Calculated properties

Compound & Space group & Method & Result \\
\hline
Mn$_2$Pd$_8$As & Immm, #71 & r2SCAN meta-GGA & nearest neighbours (Pd–As) 2.38 Å; nearest neighbours (Mn–Pd) 2.69 Å; nearest neighbours (Pd–Pd) 2.71 Å \\
RbDy(CO$_3$)$_2$ & C2/c, #15 & r2SCAN meta-GGA & electron mass (at 4° from the normal to the bc plane) 0.95 m_e; electron mass (along b) 1.1 m_e; electron mass (at 4° from c) 2.3 m_e \\